Formula, Case, Functional, Remark, Result
gas-phase ion-pair formation e⁻ + Fe(dmbd)(CO)2 → Fe(dmbd)(CO)⁻ + CO⁺ + e⁻, "dmbd: 2,3-dimethylbutadiene", B2GP-PLYP-D3(BJ)//ωB97X-D3(BJ), not checked against measurements; a ground state's spin is unsure; spin-contaminated, thermodynamic threshold (T = 0 K) 15.06 eV
"amorphous Si3N4, surface groups: 4.3 NH2/nm² + 4.3 NH/nm²", "MoCl5 adsorbed on a full inhibitor layer of CF3C2H4SH (bound by CF3C2H4SH + NH2* → C3H4SF3* + NH3; 3.4 per nm²), less one molecule per cell,, 1.16 nm² surface unit cell, gas-phase pressure of 10 Pa", transition-state theory on r2SCAN+rVV10, not checked against measurements; one patch of a glass that a learned potential made; the reference layer relaxed to a lower form; the slab has a lower form; with estimated vibrations, "log10 θ_eq of the intact molecule at 400 °C, neglecting reactions -6.6"
"TiN(111) surface with a full O monolayer at bulk-continuation N sites, one in three O present as O-H", "reaction C5H13O2Si* + H* → C3H8 + C2H6O2Si* at a full inhibitor layer of trimethoxy(propyl)silane (bound by Si(nPr)(OMe)3 + H* → SiC5H13O2* + CH4O; 1.8 per nm²), surface cell area 1.62 nm²", optB88-vdW//r2SCAN+rVV10, r2SCAN+rVV10 missed its lab check on layers' densities and losses; the gaseous product is hardly bound there, ΔE_r (products adsorbed on the surface) 1.67 eV
boron-doped wurtzite Al0.75Sc0.25N (2.08% of cation sites), "fully relaxed Al35Sc12BN48 supercell, one special quasi-random structure", r²SCAN, the same calculation in HSE06 missed its lab check, calculated bandgap energy (counting any defect levels) 3.8 eV
the gas-phase dissociative ionization e⁻ + Pd(O2CH)2 → Pd(O2CH)⁺ + O2CH + 2 e⁻, -, r2SCAN-D4//ωB97X-D3(BJ), not checked against measurements, thermodynamic threshold (T = 0 K) 12.36 eV
"m-HfO2 (010) slab in vacuum (P21/c, 6 cation layers)", 1 H2O adsorbed on each surface per 26 Å² cell, HSE06 on r2SCAN+rVV10 geometries, the same calculation in r2SCAN+rVV10 missed its lab check, "surface energy per unit area (mean of both faces, relative to the crystal and free H2O at 0 K) 0.7 J m-2; adsorption energy per H2O relative to the bare film (negative if favorable) -1.260 eV"
aqueous Y-O scission with HF as the etching species (YCl2(H2O)-OY(OH)2(H2O) cluster for Y2O3), "3 added explicit waters, c(etchant) = 1 mol/L, via initial addition of the new group to the metal", LC-ωPBE-D3(BJ)/SMD//B3LYP-D4, "this method missed its lab check; includes the metal's uptake of water; the metal may hold too few waters; forms with a further bridge, which can be much lower, were left out", "Gibbs free energy of association of the separated reactants into the reactant complex at 25 °C -109.5 kJ mol⁻¹; Gibbs energy of activation Δ‡G for TS1 measured from the isolated reactants (formation of the Y-F bond, 25 °C) -86.4 kJ mol⁻¹; Gibbs free energy at 25 °C of intermediate Int1 (after the metal binds a new ligand other than water, before bond cleavage) referenced to the infinitely separated reactants -126.5 kJ mol⁻¹; G_rel of the 2nd TS (2 H transfers, T = 25 °C, zero at isolated reactants) -91.7 kJ mol⁻¹; relative free energy of the bond-intact second intermediate bearing a new non-aqua ligand on the metal (25 °C, sum of isolated reactants set to zero) -88.6 kJ mol⁻¹; Gibbs free energy of TS3 (Y-O bond cleavage) relative to the separated reactants at 25 °C -85.3 kJ mol⁻¹"
"reaction MoO2(OH)-OMoO2OH + HO2⁻ (aq, Mo-O cleavage, anion O-O bond kept, MoO3 cluster model)", "3 added explicit waters, c(etchant) = 1 mol/L, via initial addition of the new group to the metal", LC-ωPBE-D3(BJ)/SMD//B3LYP-D4, "this method missed its lab check; includes the metal's uptake of water; the metal may hold too few waters; forms with a further bridge, which can be much lower, were left out", "Gibbs free energy of association of the separated reactants into the reactant complex at 25 °C -82.1 kJ mol⁻¹; Gibbs free energy at 25 °C of intermediate Int1 (after the metal binds a new ligand other than water, before bond cleavage) referenced to the infinitely separated reactants -72.2 kJ mol⁻¹; Gibbs free energy of the second transition state (H transfer) relative to the separated reactants at 25 °C -57.8 kJ mol⁻¹; relative free energy of the bond-intact second intermediate bearing a new non-aqua ligand on the metal (25 °C, sum of isolated reactants set to zero) -99.6 kJ mol⁻¹; ΔG_PC relative to isolated reactants (T = 25 °C) -73.1 kJ mol⁻¹"
bare molybdenum(110), "reaction [C4H9S]* + Mo(MeCp)(CO)2(NO) → [C4H9S]Mo(MeCp)(CO)(NO)* + CO (Mo(MeCp)(CO)2(NO) = dicarbonyl(methylcyclopentadienyl)(nitrosyl)molybdenum) at a full inhibitor layer of butanethiol (bound by BuSH → C4H9S* + ½ H2; 5.9 per nm²), less one molecule per cell,, 1.54 nm² surface unit cell, gas-phase pressure of 10 Pa", transition-state theory on optB88-vdW//r2SCAN+rVV10, "not checked against measurements; from a constrained structure, not a true saddle; the top may be a constrained point on the way into the layer; with estimated vibrations", "log k (base 10, k in s⁻¹) for the surface reaction from the adsorbed state at 250 °C -8.6"
P21/c monoclinic phase of Hf0.5Zr0.5O2 with Be dopants at 3.12% of cation sites and charge-neutralizing O vacancies at 1.56% of sites, "epitaxially strained to the (111) plane of the polar phase at +2% biaxial strain, in its own lowest-energy orientation, single Zr16Hf15BeO63 SQS", r²SCAN, not checked against measurements, "average clamped static dielectric constant 20.0; static ε_zz at fixed strain, z along the film normal, the long axis at about 55° and the twofold axis at about 55° to z, and z within the obtuse angle 20.2; tr(ε_∞)/3 4.77; smallest eigenvalue of the static ε_r tensor at zero strain change 17.4; second-largest principal static permittivity at constant strain 20.7; ε_max^S (static, largest principal value) 22.0"
AlN, "Zn at an interstitial site, direction-averaged, at a neutral defect density of 1e20 cm^-3", PBEsol (partly with r2SCAN force constants) + T-matrix and Boltzmann transport, the same calculation in r2SCAN missed its lab check, phonon thermal conductivity at 300 K including only the defect's force-constant perturbation and not its mass 150 W/(m·K)
a-InGaZnO4 at a low density of 5.24 g/cm³, "O atom (bonded to 1 In and 2 Ga; 2.94 Å from the defect) at interstitial H (charge -1; as a hydroxyl; nearest metals Ga at 2.4 Å, Zn at 2.5 Å, Ga at 2.6 Å, Zn at 2.6 Å and Zn at 3.0 Å)", r²SCAN, "such values missed their lab check; a learned potential made the glass; metals trap two of the electrons, and in HSE06 such forms are almost never as stable as charge +1; includes a lasting rearrangement of the glass", oxygen-17 quadrupolar coupling C_Q 4.82 MHz; quadrupolar asymmetry parameter η_Q 0.34
the gas-phase dissociation Sc(OH)2⁺ → Sc(OH) + OH⁺, -, ωB97M-V//ωB97X-D3(BJ), not checked against measurements; spin-contaminated, energy change on dissociation at 0 K 12.07 eV
bare Ge(100) p(2×2) surface with tilted dimers, "N atom (in C2H6N; bonded to 2 C, and to Ge of the surface) of the adsorbed product of the step SiMe3(NMe2) → SiMe3* + NMe2*, surface coverage 0.78 nm⁻²", HSE06 ΔSCF on r2SCAN+rVV10 geometries, "its lab check passed, but had no case like this; the product may have lower forms", "N 1s BE (vs. E_vac of the adsorbate-free surface, one-point calibration to experiment) 402.45 eV"
polar orthorhombic (Pca21) HfO2 with Sn on 25% of the cation sites, "stress-free, one quasi-random Hf24Sn8O64 cell, single domain, axis 1 the long one and 3 along the polarization as counted from fluorite", PBEsol, not checked against measurements, elastic stiffness constant C44 85 GPa; elastic stiffness constant C55 61 GPa; elastic stiffness constant C66 115 GPa
amorphous Ga-Zn oxide (Ga:Zn = 1:2), "interstitial H (charge 0; as H on metal; nearest metals Zn at 1.7 Å, Ga at 1.9 Å, Ga at 2.7 Å, Zn at 2.9 Å and Ga at 2.9 Å)", LAK on r2SCAN geometries, not checked against measurements; a learned potential made the glass; the structure isn't a minimum in HSE06; this form is never the stable one in HSE06, "In, Ga and H hyperfine-induced ESR width (SD of the full spectrum about its centre) 16.2 mT; second-moment width √M_2 of the full In, Ga and H ESR hyperfine envelope omitting the nucleus with the largest share of M_2 4.9 mT; effective fraction of the ~160-atom cell over which the spin is delocalised (participation ratio) 0.037"